| compound | space group | case | method | remark | ionization potential [eV] | lab value |
|---|---|---|---|---|---|---|
| ordered Mg₀.₂Hg₀.₈S | P3m1 | (10-10) surface, outermost layer Mg₂Hg₃S₅, subsurface Hg₅S₅, from the bulk band edges | r2SCAN+rVV10 | - | 5.73 | - |
| BaC₄O₄ (barium squarate) | I4/mcm | (100) surface, outermost layer 2 O, subsurface 2 C, from the bulk band edges | HSE06 hybrid DFT | - | 6.25 | - |
| Ag₂HgSiSe₄ | I-42m | (001) surface, outermost layer a half-occupied layer of Ag, subsurface 2 Se, from the bulk band edges | r2SCAN+rVV10 | - | 5.08 | - |
| Ga₂TeSe₂ | I4₁md | (110) surface, outermost layer a half-occupied layer of Se, subsurface Ga, from the bulk band edges | r2SCAN+rVV10 | - | 5.64 | - |
| Sr₅Ge₂P₆ | Pbam | (010) surface, outermost layer Sr, subsurface P, from the bulk band edges | r2SCAN+rVV10 | - | 2.08 | - |
| In7GaO12 | C2/c | (110) surface, ending in InO2 over Ga2O2, from the bulk band edges | HSE06 hybrid DFT | - | 7.35 | - |
| In(SeO₃)(OH) | P-1 | (010) surface, outermost layer 2 O, subsurface Se, from the bulk band edges | HSE06 hybrid DFT | - | 7.87 | - |
| Al6(BO3)5F3 | P63/m | (10-10) surface, ending in half a plane of F over 2 O, from the bulk band edges | r2SCAN meta-GGA | - | 8.92 | - |
| CrFeP | Pnma | (001) surface, outermost layer Cr, subsurface P, from the bulk band edges | r2SCAN meta-GGA | - | 4.36 | - |
| Ag₂In₂TeSe₃ | C2 | (001) surface, outermost layer Se, subsurface In, from the bulk band edges | HSE06 hybrid DFT | - | 5.95 | - |
| La₂Ti₃O₉ | C2/m | (31-3) surface, outermost layer a half-occupied layer of O, subsurface La₂Ti₃O₃, from the bulk band edges | r2SCAN meta-GGA | - | 6.77 | - |
| ZnInGaO4 | Cmcm | (001) surface, ending in half a plane of InO2 over ZnGaO2, from the bulk band edges | HSE06 hybrid DFT | - | 6.85 | - |
| Li₄TeO₅ | P-1 | (-111) surface, outermost layer Li, subsurface Li and O, from the bulk band edges | r2SCAN meta-GGA | - | 6.33 | - |
| C₃H₉AsN₆O₄ | P-1 | (010) surface, outermost layer H, subsurface N, from the bulk band edges | HSE06 hybrid DFT | - | 6.68 | - |
| Cs₂Ge₂Se₅ | C2/c | (010) surface, outermost layer Se, subsurface 2 Se, from the bulk band edges | HSE06 hybrid DFT | - | 5.48 | - |
| CrF₅ (chromium pentafluoride) | Pbcm | (010) surface, outermost layer 2 F, subsurface F and Cr, from the bulk band edges | r2SCAN+U+rVV10 | - | 9.33 | - |
| Bi₂OSe₂ | P4/nmm | (102) surface, outermost layer Bi, subsurface Bi and O, from the bulk band edges | r2SCAN+rVV10 | - | 4.38 | - |
| TlAgS | Pnma | (100) surface, ending in half a plane of Tl over S, from the bulk band edges | HSE06 hybrid DFT | - | 4.15 | - |
| Ba₇SrTi₈O₂₄ | I4mm | (100) surface, outermost layer a half-occupied layer of Ti₈O₁₆, subsurface Ba₇SrO₈, from the bulk band edges | r2SCAN meta-GGA | - | 5.51 | - |
| KBaAsO4 | Pnma | (100) surface, ending in K over O, 2 O, As and BaO, from the bulk band edges | HSE06 hybrid DFT | - | 7.11 | - |
| MgZnTeSe | R3m | (10-14) surface, outermost layer Mg, subsurface TeSe, from the bulk band edges | r2SCAN+rVV10 | - | 5.50 | - |
| KH (potassium hydride) | Fm-3m | (110) surface, outermost layer KH, subsurface KH, from the bulk band edges | r2SCAN meta-GGA | - | 4.16 | - |
| Ti₂Pt₂GaBi | I-42d | (112) surface, outermost layer a half-occupied layer of Ti, subsurface GaBi, from the bulk band edges | r2SCAN meta-GGA | - | 4.15 | - |
| ZnGaON | Pca2₁ | (100) surface, outermost layer ZnGaON, subsurface ZnGaON, from the bulk band edges | r2SCAN meta-GGA | - | 6.08 | - |
| NaAgF₄ | I4/mcm | (100) surface, outermost layer 2 F, subsurface NaAg, from the bulk band edges | r2SCAN meta-GGA | - | 9.07 | - |
| rock-salt gallium(III) nitride | Fm-3m | (100) surface, outermost layer GaN, subsurface GaN, from the bulk band edges | HSE06 hybrid DFT | - | 5.17 | GaN (P63mc): ionisation energy = 7.5 eV (p-type; sum of electron affinity and band gap) |
| Ba₂Ga₂SiO₇ | P2₁ | (001) surface, outermost layer BaO, subsurface GaO, from the bulk band edges | HSE06 hybrid DFT | - | 6.32 | - |
| Tb(HCO₂)₃ (terbium(III) formate) | R3m | (11-20) surface, outermost layer O, subsurface H, C and O, from the bulk band edges | r2SCAN meta-GGA | 4f levels left out | 6.72 | - |
| Ba3Sc(CO3)F7 | Cmcm | (221) surface, ending in F over O, from the bulk band edges | HSE06 hybrid DFT | - | 7.79 | - |
| Ba₂NbWN₅ | Cmc2₁ | (100) surface, outermost layer Ba₂NbWN₅, subsurface Ba₂NbWN₅, from the bulk band edges | r2SCAN meta-GGA | - | 4.16 | - |
| BaGa(BO₃)F₂ | P6₃/m | (0001) surface, outermost layer F, subsurface Ba, from the bulk band edges | r2SCAN meta-GGA | - | 6.42 | - |
| AgAl₅S₈ | F-43m | (100) surface, outermost layer a half-occupied layer of Ag, subsurface 2 S, from the bulk band edges | r2SCAN meta-GGA | - | 5.53 | - |